DFT results

Pca2₁ ZrO$_{2}$ with 12.5% Ce on the cation sites ((111) film at +2% biaxial strain, one quasi-random Zr28Ce4O64 cell, single domain, axis 1 the long one and 3 along the polarization as counted from fluorite) was studied in DFT (PBEsol) (remark: not checked against measurements), where its 33 component of the piezoelectric stress tensor e equals -1.48 C/m2, its 31 component of the piezoelectric stress tensor e equals -2.13 C/m2, its 32 component of the piezoelectric stress tensor e equals -1.80 C/m2, its 15 component of the piezoelectric stress tensor e equals -0.30 C/m2 and its 24 component of the piezoelectric stress tensor e equals 0.79 C/m2.